Relaxed structures from a DFT study of the aqueous cleavage of the Si-N bond of Si(NHSiH3)(NH2)2-NH2 (a cluster model of silicon nitride) by HO2⁻ (keeping its O-O bond); 3 further explicit waters

They can include metastable forms and fragments. Learned potentials proposed many of the starting structures.

The reactants' complex (17 H, 4 N, 5 O and 2 Si atoms, charge -1, singlet), relaxed in B3LYP-D4 in a continuum of water:
28
pbc="F F F"
N -1.043 -1.743 -0.064
Si 0.303 -1.169 0.874
N 1.727 -2.096 1.102
N 0.838 0.229 0.011
Si 2.312 1.104 0.249
N -0.393 -0.864 2.427
O -1.683 1.633 -0.556
O -2.673 0.546 -0.569
O 0.788 -0.378 -2.876
O -1.01 1.729 -3.039
O -1.346 1.907 2.077
H -0.844 -1.982 -1.036
H -1.61 -2.488 0.343
H 1.722 -2.893 1.737
H 2.367 -2.259 0.328
H 0.032 0.825 -0.259
H 2.596 1.418 1.677
H 3.475 0.339 -0.269
H 2.212 2.384 -0.496
H 0.207 -0.911 3.25
H -1.305 -1.265 2.643
H -2.129 -0.263 -0.376
H 0.134 0.341 -3.046
H 0.919 -0.313 -1.906
H -1.302 1.715 -2.054
H -1.819 1.576 -3.55
H -1.482 1.863 1.084
H -0.994 1.015 2.294

The products' complex (17 H, 4 N, 5 O and 2 Si atoms, charge -1, singlet), relaxed in B3LYP-D4 in a continuum of water:
28
pbc="F F F"
N 0.141 1.614 -1.646
Si -0.446 0.682 -0.348
N 0.374 1.011 1.14
N -2.131 0.975 -0.174
Si -3.008 1.382 1.26
N 2.861 -0.795 -1.803
O -0.101 -0.892 -0.778
O -0.425 -1.759 0.38
O 3.143 0.31 0.73
O -2.879 -2.453 -0.155
O 1.942 -2.244 1.471
H 1.118 1.621 -1.925
H -0.357 2.436 -1.975
H 0.363 1.977 1.467
H 0.19 0.386 1.924
H -2.704 0.838 -1.008
H -2.555 2.672 1.845
H -2.869 0.355 2.326
H -4.442 1.5 0.897
H 3.375 -1.662 -1.969
H 1.87 -1.039 -1.707
H -3.327 -1.628 -0.393
H 3.128 -0.034 -0.209
H 2.22 0.633 0.876
H 2.955 -0.228 -2.648
H -1.926 -2.172 0.059
H 1.044 -2.062 1.056
H 2.448 -1.423 1.307

An intermediate (17 H, 4 N, 5 O and 2 Si atoms, charge -1, singlet), relaxed in B3LYP-D4 in a continuum of water:
28
pbc="F F F"
N -0.148 -1.396 0.522
Si -0.429 0.314 0.117
N 0.626 1.167 -1.012
N -1.562 1.208 1.138
Si -1.463 1.39 2.839
N -1.611 -0.119 -1.224
O 0.891 0.571 1.492
O 1.549 1.865 1.509
O 2.067 -2.642 -0.51
O -0.338 -1.493 -3.235
O 2.291 -0.596 -2.384
H -0.925 -2.012 0.282
H 0.093 -1.57 1.498
H 1.225 1.874 -0.589
H 0.164 1.569 -1.826
H -2.488 1.36 0.74
H -2.747 1.98 3.313
H -1.262 0.125 3.6
H -0.393 2.329 3.292
H -2.416 -0.656 -0.895
H -2.003 0.699 -1.695
H 1.031 2.361 2.171
H 1.252 -2.168 -0.141
H 2.72 -2.605 0.205
H -0.824 -1.007 -2.492
H 0.599 -1.253 -3.085
H 2.364 -1.356 -1.763
H 1.736 0.06 -1.868

An intermediate (17 H, 4 N, 5 O and 2 Si atoms, charge -1, singlet), relaxed in B3LYP-D4 in a continuum of water:
28
pbc="F F F"
N 1.014 -1.387 1.626
Si 0.483 -0.638 0.151
N 1.273 0.815 -0.464
N -0.622 -1.476 -0.918
Si -2.296 -1.131 -1.118
N 2.013 -1.714 -0.791
O -0.587 1.42 1.585
O -0.892 0.197 0.833
O -0.108 1.958 -2.533
O -0.479 0.685 4.044
O -1.373 3.186 -0.201
H 0.642 -1.023 2.499
H 1.955 -1.749 1.758
H 2.277 0.787 -0.635
H 1.075 1.6 0.162
H -0.291 -2.277 -1.45
H -2.585 0.249 -1.588
H -3.156 -1.387 0.07
H -2.785 -2.054 -2.186
H 2.94 -1.498 -0.412
H -1.068 2.524 0.501
H 0.462 0.572 4.243
H 0.423 1.458 -1.835
H -0.746 1.312 -2.872
H 2.054 -1.513 -1.794
H -0.507 0.976 3.058
H -1.006 2.836 -1.038
H 1.891 -2.727 -0.698
